Within rev-vdW-DF2, the reaction Mo(N(CH3)2)N* + H* → MoN* + HN(CH3)2* on Mo/N-terminated β-Mo2N(001) (remark: this method puts whole depositions too far uphill) is found to have a reaction energy E_rxn, non-interacting separate adsorbates of 0.82 eV.